PBEsol ΔSCF on HSE06 geometries predicts that a Si atom (bonded to 4 Si at 2.33 to 2.44 Å; 1.3 Å from the defect's centre; 1.5 Å into the Si from the interface) at an O vacancy (charge 0; 0.9 Å into the Si from the interface) in a stack of SiO<sub>2</sub> film on the Si(001) substrate in model 2 (remark: atoms' shifts narrowly missed their lab check; one small model of the interface; the frozen core made Si's shifts 12% too large in test molecules) has a Si 2p core-level shift relative to the same atom in the defect-free structure of -0.71 eV, an initial-state Si 2p binding energy shift relative to the same atom in the defect-free structure of -0.37 eV and a Si 2p chemical shift due to final-state effects, relative to the same atom in the defect-free system of -0.34 eV.
r2SCAN on r2SCAN+rVV10 geometries predicts that a surface Zn atom (bonded to 3 O, and to N of the adsorbate; 1.6 Å below the adsorbate-free surface's top heavy atom) beside intact adsorbed pyridine on bare amorphous InGaZnO4 (coverage 0.86 per nm²) (remark: one small patch, and a learned potential made the glass) has an initial-state Bader charge of Zn (no core hole) of 1.29 e and a final-state Bader charge of Zn, including the core-hole charge of 1.88 e.
transition-state theory on optB88-vdW//r2SCAN+rVV10 predicts that the reaction [C2H3O2]* + MoO2Br2 → Br* + [C2H3O2]MoO2Br at a full inhibitor layer of acetic acid (bound by AcOH + NH2* → C2H3O2* + NH3; 4.3 per nm²), less one molecule per cell, on amorphous Si<sub>3</sub>N<sub>4</sub>, surface groups: 4.3 NH<sub>2</sub>/nm² + 4.3 NH/nm² (1.16 nm² cell, gas at 10 Pa) (remark: not checked against measurements; from a constrained structure, not a true saddle; its edge-sharing tetrahedra may be unusually reactive; one patch of a glass that a learned potential made; the slab has a lower form; with estimated vibrations) has a log10 of the net rate per site in s⁻¹ at 250 °C, ignoring competing reactions of -7.9, a log10 of the net rate per site in s⁻¹ at 400 °C, ignoring competing reactions of -6.3 and a log10 of the net rate per site in s⁻¹ at 550 °C, ignoring competing reactions of -5.3.
RPBE on r2SCAN+rVV10 geometries predicts that a wurtzite Al<sub>0.75</sub>Sc<sub>0.25</sub>N(0001) capacitor with short-circuited W(110) electrodes (8 cation planes thick, ordered alloy with zigzag chains of the rarer cation, bcc W strained to fit the film, abrupt single-domain model) (remark: not checked against measurements; the electrode is strained by up to 6.7%) has an E<sub>z</sub> in the film (+z along the out-of-plane polarization) of 4.9 MV/cm.
r2SCAN+rVV10//rev-vdW-DF2 predicts that an adlayer of RuCp on Ru/Si-terminated CsCl-type RuSi(110) (1.7 nm² cell) (remark: not checked against measurements; a forced packing, past saturation) has a mean energy of formation per adsorbate from Ru(s), CH<sub>4</sub>(g) and H<sub>2</sub>(g) at 4.7 per nm² of 6.67 eV.
r2SCAN predicts that the F-O interstitial pair in CuAl<sub>2</sub> (I4/mcm) (θ phase structure, 96-site supercell, 2.94 Å apart, sharing no host neighbours, F beside 2 Al, O beside 4 Al) (remark: leaves out electrons at density maxima between the atoms) has a q<sub>Bader</sub>(F) of -1.02 e and a q<sub>Bader</sub>(O) of -1.81 e.
LAK + Boltzmann transport gives fcc-Rh(111) with post-deposition-annealed O, 14.0 atoms/nm² placed at random (mean of 2 samples, 100 Å² surface cell) (remark: the same calculation in r2SCAN missed its lab check; some of the deposited atoms didn't stay) a diffuse scattering fraction 1 - p (0 for specular scattering) of 0.887 and a one surface's contribution to (ρ − ρ<sub>0</sub>)d in a thick film of 4.59 μΩ cm nm.
r2SCAN gives the Si vacancy on Mo/Si-terminated A15 Mo3Si(100) (ideal cut, lowest-energy termination) (remark: this method missed its lab check on pure metals' adatoms; a lower path may exist) a migration barrier E<sub>m</sub> along the faster of two orthogonal in-plane axes of 2.65 eV, an activation energy of diffusion, formation plus migration (along the faster of two perpendicular surface axes, stoichiometric crystal at 300 °C) of 5.62 eV, a migration energy along the slower of two perpendicular surface directions of 4.04 eV and an activation energy of diffusion, formation plus migration (along the slower of two perpendicular surface axes, stoichiometric crystal at 300 °C) of 7.00 eV.
scalar-relativistic MP2 gives the Mo–Tc pair (neutral atoms, isolated) (lowest electronic state found, relative to the separate atoms) (remark: not checked against measurements) a potential energy of interaction with the atoms 1.1 Å apart of 102.1 eV, a potential energy of interaction with the atoms 1.2 Å apart of 57.65 eV and a potential energy of interaction with the atoms 1.3 Å apart of 30.27 eV.
RPBE//rev-vdW-DF2 predicts that the O-transfer step from adsorbed CHCHCCHO to the Cu(111) surface, CHCHCCHO* → CHCHCCH* + O* (remark: not checked against measurements) has a Δ<sub>r</sub>E for separately adsorbed species of 1.10 eV.
transition-state theory on r2SCAN+rVV10 gives MoO2Cl2 adsorbed on a full inhibitor layer of benzaldehyde (bound by benzaldehyde → C7H5O* + ½ H2; 2.0 per nm²), less one molecule per cell, on pristine Mo(110) (1.54 nm² cell) (remark: not checked against measurements; with estimated vibrations) an Arrhenius desorption activation energy of the intact molecule at 400 °C of 4.85 eV, a log10 of the prefactor of molecular desorption in s⁻¹ at 400 °C of 18.2, a log10[k<sub>des</sub>,mol (s⁻¹)] at 250 °C of -28.6, a log10[k<sub>des</sub>,mol (s⁻¹)] at 400 °C of -18.2 and a log10[k<sub>des</sub>,mol (s⁻¹)] at 550 °C of -11.6.
r2SCAN+rVV10//rev-vdW-DF2 gives the cyclo[C(CH<sub>3</sub>)CH<sub>2</sub>CH<sub>2</sub>CH<sub>2</sub>CH] surface species on iridium (111) (remark: the same calculation in rev-vdW-DF2 missed its lab check) an adsorption energy, with more negative values meaning stronger binding of -1.75 eV and a ΔE<sub>f</sub> [CH<sub>4</sub>(g)/H<sub>2</sub>(g) reference] of 4.19 eV.